Compound	Symmetry	System	Method	Remark	Result
magnesia	-	Ba incorporated on the Mg sublattice (BaMg)	HSE06	the host's gap may be too narrow	donor level (+1/0) above Ev 0.56 eV; donor level (+1/0) below Ec 5.98 eV
orthorhombic tritantalum pentanitride	-	Ru interstitial defect (Ru(i))	r2SCAN with HSE06 band edges	a lower state may be missing; less sure for a partly filled d or f shell; a charge may not be stable; an unsure finite-size correction	transition level (+6/+5) above Ev 0.01 eV; transition level (+6/+5) below Ec 2.26 eV; transition level (+5/+4) above Ev 0.28 eV; transition level (+5/+4) below Ec 1.99 eV
hexagonal GaN	-	Tc-on-Ga substitution, N↑ − N↓ equivalent to 1 μB at q = +1 and 0 μB at q = 0	HSE06	-	donor level (+1/0) above Ev 2.37 eV; donor level (+1/0) below Ec 0.85 eV
alpha-Al2O3	R-3c	Cd on Al's site, net spin 2 μB at charge +1 and 1 μB at charge 0	r2SCAN	this method missed its lab check	donor level (+1/0) above Ev 0.52 eV; donor level (+1/0) below Ec 6.63 eV
4H-carborundum	-	Co incorporated on the Si sublattice (CoSi), on the hexagonal site of Si, net spin 1 μB at charge 0 and 2 μB at charge -1, in a metastable form at charge -1	r2SCAN	this method missed its lab check	acceptor level (0/−1) above Ev 1.26 eV; acceptor level (0/−1) below Ec 1.35 eV
α-quartz SiO2	P3221	Fe on Si's site, in its lowest form at each charge	HSE06	not checked against measurements	donor level (+1/0) above Ev 0.45 eV; pressure coefficient of the (+1/0) transition level relative to the valence band maximum 72 meV/GPa; d[EC − ε(+1/0)]/dP 33 meV/GPa
Cu_i in amorphous GeSe2	-	mean over cells' lowest sites	DD-PBE0 on r2SCAN geometries	not checked against measurements; a learned potential made the glass; the guest binds to a flaw of the glass in some cells; a charge between them is left out, as it didn't stay on the guest	transition level (+1/−1) above Ev 1.00 eV
O_i in a-In-Ga-Zn-O (In:Ga:Zn = 1:3:6)	-	at a site where it rests at charge 0 as a peroxide ion, with O bonded to Ga at 1.94 Å, Ga at 1.97 Å, Zn at 2.35 Å, and O bonded to Zn at 2.06 Å, Zn at 2.32 Å, Zn at 2.49 Å	HSE06 (relaxed in HSE06)	a learned potential made the glass; not checked against measurements, and a related check on crystals missed; one site in one model	transition level (0/−2) above Ev 0.94 eV
tungstenite (tungsten disulphide)	P6_3/mmc, No. 194	Li incorporated on the W sublattice (LiW)	r2SCAN+rVV10 with HSE06 band edges	-	acceptor level (0/−1) above Ev 0.32 eV; acceptor level (0/−1) below Ec 1.26 eV; double acceptor level (−1/−2) above Ev 1.01 eV; double acceptor level (−1/−2) below Ec 0.57 eV
S_Se in free-standing monolayer GaSe	-	-	rev-vdW-DF2	such values missed their lab check	transition level (0/−2) above Ev 2.82 eV; transition level (0/−2) below Ec -0.96 eV; (0/-2) charge transition level relative to the vacuum level -3.19 eV
2V_Se (adjacent, same sublayer) in free-standing monolayer 1T-PtSe2	-	-	r2SCAN+rVV10+SOC	such values missed their lab check	double acceptor level (−1/−2) above Ev 2.00 eV; double acceptor level (−1/−2) below Ec -0.60 eV; (-1/-2) charge transition level relative to the vacuum level -3.75 eV
cassiterite (stannic oxide)	-	Ru incorporated on the Sn sublattice (RuSn), in its lowest form at each charge	HSE06	not checked against measurements	donor level (+1/0) above Ev 1.37 eV; pressure coefficient of the (+1/0) transition level relative to the valence band maximum 5 meV/GPa; d[EC − ε(+1/0)]/dP 50 meV/GPa
zinc-blende InSb	F-43m	As on In's site	DD-RSH-CAM	an unsure finite-size correction; a charge may not be stable; a lower state may be missing; spin-orbit coupling matters here, and is left out; this method missed its lab check	double donor level (+2/+1) above Ev 0.03 eV; double donor level (+2/+1) below Ec 0.41 eV
S_Pd substitutional impurity in unsupported 2D penta-PdS2	-	-	r2SCAN+rVV10	such values missed their lab check	donor level (+1/0) above Ev -0.32 eV; donor level (+1/0) below Ec 1.76 eV; (+1/0) charge transition level relative to the vacuum level -6.08 eV; acceptor level (0/−1) above Ev 1.93 eV; acceptor level (0/−1) below Ec -0.50 eV; (0/-1) charge transition level relative to the vacuum level -3.82 eV
vacancy of Mo beside an adatom of H in free-standing monolayer 2H-MoTe2	-	-	HSE06	the same atoms are lower as another defect; such values missed their lab check	donor level (+1/0) above Ev 0.19 eV; donor level (+1/0) below Ec 1.38 eV; (+1/0) charge transition level relative to the vacuum level -5.03 eV; acceptor level (0/−1) above Ev 0.84 eV; acceptor level (0/−1) below Ec 0.73 eV; (0/-1) charge transition level relative to the vacuum level -4.38 eV
monoclinic ZrO2	P21/c	Mn on Zr's site, in its lowest form at each charge	r2SCAN	not checked against measurements	acceptor level (0/−1) above Ev 1.78 eV; pressure coefficient of the (0/-1) transition level relative to the valence band maximum 34 meV/GPa; d[EC − ε(0/-1)]/dP -33 meV/GPa